First-principles data

At the r²SCAN ΔSCF on r²SCAN+rVV10 geometries level, a surface Hf atom (bonded to 6 O, and to O of the adsorbate; 1.6 Å below the adsorbate-free surface's top heavy atom) beside the adsorbed product of the step Ru(dmbd)(CO)3 → Ru(dmbd)(CO)2* + CO (dmbd = 2,3-dimethylbutadiene) on hydroxylated monoclinic HfO2(-111), with 2.3 terminal OH and 2.3 bridging OH per nm² (coverage 0.76 per nm²) (remark: its lab check passed, but had no case like this; the product may have lower forms; less sure for a transition metal in a compound) shows a core-level Hf 4f7/2 binding-energy shift (relative to the substrate's own line) of 0.30 eV, an initial-state part of the Hf 4f7/2 shift (relative to the substrate's own line) of 0.26 eV and a final-state (screening) part of the Hf 4f7/2 shift (relative to the substrate's own line) of 0.04 eV.